Compound; Symmetry; Case; Theory; Remark; Result; experimental value
Cd3ZnSeS3; Pmm2; -; DFT (PBE); -; volume 25.3 Å^3/atom; -
Mg₆SiSn₂; Immm; (001) facet, 21.0 Å film; DFT (PBEsol); -; electron affinity χ 3.91 eV; -
SbBr3; C2/m; -; DFT-LDA; -; "shear modulus (VRH average) 7.54 GPa; aggregate Young's modulus Y (VRH) 19.73 GPa"; -
PdPtSi₂Ti₂; Pmn2₁; (100) facet, 3.8 Å film; DFT (PBE); -; vacuum work function 4.47 eV; -
α-quartz O₂Si; P3₂21; (0001) facet, 7.4 Å film; DFT-LDA; -; electron affinity χ 5.14 eV; O2Si (amorphous): electron affinity 0.9 eV (298 K)
Al₆AsP₅; Pm; neutral Al-site vacancy (V_Al) (site 2 of 6), 24-atom cell; PBE0; doubtful: the moment doesn't fit the electron count, so bands are partly filled on this k-mesh; "calculated widest gap in the density of states around EF 1.262 eV; calculated energy of the lowest unoccupied state relative to the highest occupied state 0.000 eV; total spin magnetic moment of the cell 0.750 Bohr magnetons; largest single-site spin moment (m_max) 0.250 Bohr magnetons"; -
α-SiZr; Pnma; under -1.6% of biaxial strain in the (001) plane; DFT (PBEsol); -; electronic density of states near the Fermi level (within about 0.4 eV) 0.302 states/eV per atom; -
Mg₂O₃Zn; P3̄m1; -; SevenNet-0 (machine-learned potential); -; enthalpy of formation -2.27 eV per atom; -
Mn₃Sn; P6₃/mmc; -; DFT (PBEsol); -; enthalpy of formation 0.11 eV per atom; -
ScSe; -; slab model of the (001) surface, about 8 Å thick, with Mn for the outermost Sc; DFT (PBEsol); -; magnetization M 1.51 μ_B/atom; -
CNb₂; P3̄m1; neutral Nb-site vacancy (V_Nb), 27-atom cell, C-rich; revPBE; doubtful: it includes the strain energy of another functional's geometry; formation energy 3.68 eV; -
CuNiZn₂; Pmmm; (110) facet, 6.3 Å film; vdW-DF-C09; -; electronic density of states near the Fermi level (within about 0.2 eV) 0.455 states/eV per atom; -
C₄Si₂TaTi₅; P3m1; Ga at the Si position (Ga_Si) (12-fold site), 16.7% Ga; r2SCAN meta-GGA; -; electronic density of states near the Fermi level (within about 0.4 eV) 0.297 states/eV per atom; -
scheelite-type NaO₄Re; -; (001) facet, 5.8 Å film; optB88-vdW; -; ionization potential 8.32 eV; -
HfO₂; P4₂/nmc; (100) facet, 9.0 Å film; DFT (PBEsol); doubtful: it includes the strain energy of another functional's geometry; surface energy σ 1.63 J/m2; -
C₆Hf₃Si₂Ti; P31m; -; PET-OMAD-S (machine-learned potential); doubtful: the cell and its end members may not have kept one structure; E_mix (ref. HfSiC₂ and HfTiC₂, both P3m1) 59.24 meV per atom; -
Si5C; I-4m2; neutral Cu interstitial, 30-atom cell; GFN1-xTB (tight binding); -; electronic density of states near the Fermi level (within about 0.4 eV) 0.241 states/eV per atom; -
fergusonite NbO₄Y; -; -; DFT (PBE); -; shortest nearest-neighbor distance 1.862 Å; -
α-GeSe; Pnma; 2D sheet, 2 layers; rev-vdW-DF2; -; cleavage energy Ecl 0.50 J/m2; -
Sr3Si6N2O12; P-3; -; r2SCAN meta-GGA; -; "density 3.669 g cm⁻³; average nearest-neighbor distance 1.757 Å; a 7.397 Å; lattice constant c 6.222 Å; average distance from Sr to its 6 nearest neighbors 2.724 Å"; -
Pb₆S₂Se₅Sn₂Te; Pm; -; PET-OMat-S (machine-learned potential); -; enthalpy of formation -0.50 eV per atom; -
Mo₃S₂Se₆W; Cm; -; HSE06 hybrid DFT; -; "calculated widest gap in the density of states around EF 1.237 eV; calculated energy of the lowest unoccupied state relative to the highest occupied state 1.237 eV"; -
CoGeNiSi; P4mm; -; DFT (PBE); doubtful; electronic density of states near the Fermi level (within about 0.2 eV) 0.470 states/eV per atom; -
AgInSn; Cm; (010) facet, 8.5 Å film; DFT (PBEsol); doubtful: it includes the strain energy of another functional's geometry; surface energy σ 0.46 J/m2; -
B2 FeTi; -; neutral Ti-site vacancy (V_Ti), 32-atom cell, Ti-rich; DFT (PBE); doubtful: it includes the strain energy of another functional's geometry; formation energy 3.62 eV; -
AsCa₃Hg₃P₂; P6̄; -; PET-OMAD-S (machine-learned potential); -; enthalpy of formation -0.63 eV per atom; -
Ta3CN2; Amm2; (010) surface, 9.2 Å film; DFT (PBE); -; "average nearest-neighbor distance 2.058 Å; film thickness (nucleus to nucleus) 8.264 Å; shortest nearest-neighbor distance 1.985 Å"; -
Al₂InN₄Sc; Pm; neutral Li interstitial (Liᵢ), 32-atom cell; DFT (PBE); -; largest displacement of a host atom 0.240 Å; -
GeSe₄Sn₂Te₂; -; 2D sheet; HSE06+D3(BJ); -; calculated VBM–CBM gap 0.00 eV; -
ClNSr₂; R3̄m; C at the N position (C_N), under +1% of biaxial strain in the (0001) plane, 1 in 7; HSE06@PBE; doubtful; calculated widest gap in the density of states around EF 1.368 eV; -
IrPtGe2; Pmn21; (100) surface, 5.5 Å film; rev-vdW-DF2; -; electronic density of states near the Fermi level (within about 0.4 eV) 0.459 states/eV per atom; -
Janus SnSSe; P3m1; P substituting for Se, under +0.75% of biaxial strain in the (0001) plane, 11.1% P; HSE06 hybrid DFT; doubtful; "total spin magnetic moment of the cell 1 Bohr magnetons; largest single-site spin moment (m_max) 0.146 Bohr magnetons"; -